{"formula": "ScAl", "sg": "Pm-3m", "xc": "PBEsol on rescaled r2SCAN geometries", "remark": "not checked against measurements", "bulk ballistic G/A along [1-21] (T = 300 K) [×10¹⁵ S/m²]": 0.377}
{"formula": "tantalum carbide (TaC)", "sg": "Fm-3m", "xc": "PBEsol + non-self-consistent spin-orbit coupling on rescaled r2SCAN geometries", "remark": "not checked against measurements", "bulk ballistic G/A along [110] (T = 300 K) [×10¹⁵ S/m²]": 1.08}